When an O_i center in m-HfO2 (net spin 1 μB at charge +1 and 0 μB at charge 0) is calculated with DD-r²SCAN (remark: from an extrapolated curve; such values missed their lab check), the energy released on relaxing charge state +1 from the equilibrium geometry of charge state 0 to its own is 1.39 eV.